Simulation summary

ωB97X-D3(BJ) predicts that gaseous RuBr2(CO)4 (name: dibromotetracarbonylruthenium) has a minimum bond angle θ(C–Ru–C) of 94 deg and a θ_max(C–Ru–C) of 167 deg.